Computed values

rev-vdW-DF2//r2SCAN+rVV10 gives an inhibitor layer of 3-hexyne (bound by hexyne → C6H9* + ½ H2) on clean Co(0001) (1.47 nm² cell) (remark: r2SCAN+rVV10 missed its lab check on layers' densities and losses) a saturation coverage (until sites run out or further molecules gain over 2.0 eV less than the first) of 3.4 molecules per nm².
PBEsol gives Ti substituting for Ru at the Σ3 (112)[1-10] symmetric tilt grain boundary in CsCl-type RuAl (one solute atom per 0.87 nm²) (remark: not checked against measurements) a segregation energy from a substitutional site in bulk RuAl (negative if bound) (most stable site) of -0.84 eV.
r2SCAN+rVV10 gives a single Rh adatom on θ-TaN(0001), with a full layer of NH in the places of the next N (unreacted with the surface) (remark: this method missed its lab check; the program warned about an electronic state; the slab's magnetism may be an artefact; an idealized termination) a binding energy against the free atom (positive if bound) of 1.82 eV.
r2SCAN predicts that a Ga atom (bonded to 4 O; 2.68 Å from the defect) at interstitial H (charge +1; as a hydroxyl; nearest metals Ga at 2.5 Å, Ga at 2.7 Å, In at 2.8 Å, Ga at 3.3 Å and Ga at 3.9 Å) in amorphous InGaZnO4 of low density (4.75 g/cm³) (remark: such values missed their lab check; a learned potential made the glass; includes a lasting rearrangement of the glass) has a quadrupole coupling C_Q of ⁷¹Ga of -26.5 MHz and a field-gradient asymmetry η of 0.35.
PBE0-D3(BJ)//ωB97X-D3(BJ) predicts that the gas-phase dissociative ionization e⁻ + ZnCl(NEtMe) → ZnCl + NEtMe⁺ (rearranged) + 2 e⁻ (remark: not checked against measurements) has a thermochemical threshold energy at 0 K of 8.01 eV.
rev-vdW-DF2//r2SCAN+rVV10 gives a full inhibitor layer of phenylphosphonic acid (bound by PhPO3H2 + OH* → PC6H6O3* + H2O) on a-SiO₂ slab with 4.1 surface OH per nm² (1.45 nm² cell, 3.4 molecules per nm²) (remark: r2SCAN+rVV10 missed its lab check on layers' densities and losses; one patch of a glass that a learned potential made; the slab has a lower form) a mean reaction energy per molecule of -0.65 eV and a reaction energy of putting back the most weakly held molecule of -0.23 eV.
PBE0-D3(BJ)/SMD//B3LYP-D4 gives the aqueous cleavage of the Hf-O bond of Hf(OH)3-OY(OH)2(H2O) (a cluster model of doped or mixed HfO2) by F⁻ (3 further explicit waters, etchant at 1 mol/L, a path on which the metal first binds the new group) (remark: this method missed its lab check; includes the metal's uptake of water; the metal may hold too few waters; forms with a further bridge, which can be much lower, were left out) a Gibbs energy of the reactant complex relative to the separated reactants (25 °C) of -47.7 kJ/mol, a Gibbs energy of the first transition state relative to the separated reactants (Hf-F forms, 25 °C) of -20.5 kJ/mol, a Gibbs energy of the intermediate relative to the separated reactants (with the bond whole and a new group other than water on the metal, 25 °C) of -84.2 kJ/mol, a Gibbs energy of the second transition state relative to the separated reactants (Hf-O breaks, 25 °C) of -33.6 kJ/mol and a Gibbs energy of the product complex relative to the separated reactants (25 °C) of -47.8 kJ/mol.
r2SCAN gives wurtzite GaN with In on 33.3% of the cation sites ((0001) film at +2% biaxial strain, one quasi-random Ga32In16N48 cell, lowest unconstrained path found for polarization reversal in 48 formula units) (remark: not checked against measurements) a switching barrier of 94.5 meV per formula unit.
r2SCAN+rVV10//rev-vdW-DF2 predicts that the dissociation of adsorbed Al(N(CH₃)₂)(Cp) into adsorbed Al(N(CH₃)₂) and adsorbed Cp on the Al/Ir-terminated IrAl(110) surface (remark: the same calculation in rev-vdW-DF2 missed its lab check) has an activation barrier from the adsorbed reactant of 0.52 eV.
ωB97M-V/SMD//B3LYP-D4 predicts that the first transition state of Si-O bond breaking in the wet etching of SiO₂ by aqueous OH⁻ (cluster model Si(OH)₂F-OSi(OH)₃) (no further explicit waters, etchant at 1 mol/L, associative path; at this point: Si-O forms and H transfer) has a Si-O Wiberg bond order (bond to the leaving group) of 0.71, an intrinsic atomic orbital charge on the central Si of 1.94 e, an intrinsic atomic orbital charge on the leaving O of -1.04 e and a Si-O Wiberg bond order (forming bond) of 0.31.
binary-encounter-Bethe (BEB) theory on Hartree-Fock orbitals with an ωB97M-V threshold gives gaseous AlCl2(OCH2CF3) (name: dichloro(2,2,2-trifluoroethoxo)aluminium) (remark: not checked against measurements) a total electron-impact ionization cross section at 12 eV of 0.0854 Å², a total electron-impact ionization cross section at 15 eV of 1.13 Å², a total electron-impact ionization cross section at 20 eV of 3.86 Å², a total electron-impact ionization cross section at 30 eV of 8.63 Å², a total electron-impact ionization cross section at 50 eV of 13.4 Å² and a total electron-impact ionization cross section at 70 eV of 14.9 Å².
HSE06 on r2SCAN geometries predicts that an O atom (bonded to 3 Ga at 1.82 to 2.03 Å) in amorphous indium-gallium oxide (1:2 In:Ga) (defect-free, quenched sample 1) (remark: such values missed their lab check; a learned potential made the glass) has a quadrupole coupling C_Q of ¹⁷O of 5.35 MHz.
PBE0-D3(BJ)//ωB97X-D3(BJ) predicts that gaseous CoOI2⁻ (quintet, anion of: diiodooxocobalt) (remark: the triplet is spin-contaminated, so the true gap may differ much) has an electronic energy of the triplet relative to the quintet of 0.60 eV.
r2SCAN predicts that substitutional scandium on the gallium site in CuAu-ordered GaAlAs₂ [P4̄m2] (an ordered alloy) has a Bader charge of the Sc atom (defect charge 0) of 1.67 e.
rev-vdW-DF2 gives H₂ on MeCp-covered Ir(111) (MeCp coverage 1.2 nm⁻²) (1.61 nm² cell) a net Bader charge on the adsorbate of -0.01 e, a work function change on adsorption of 0.00 eV and a highest harmonic wavenumber of the adsorbate of 4227 cm-1.
ωB97M-V//ωB97X-D3(BJ) gives the gas-phase dissociation InCl3(NHMe2)⁺ (in loosely held pieces) → InCl3⁺ + HNMe2 (remark: not checked against measurements) a dissociation energy at 0 K of 3.31 eV.